Computed values

| formula | case | method | remark | intrinsic-atomic-orbital (IAO) charge of Si (ground state) [e] |
|---|---|---|---|---|
| SiO2 on Si(110) | Si atom (bonded to 3 Si at 2.33 to 2.34 Å; 0.0 Å from the defect's centre; 0.8 Å into the Si from the interface) at a Si dangling bond (backed by three Si, a centre of the Pb family) (charge 0; spin moment 1 μB; 0.8 Å into the Si from the interface) in a stack | HSE06 hybrid DFT | one small model of the interface | -0.09 |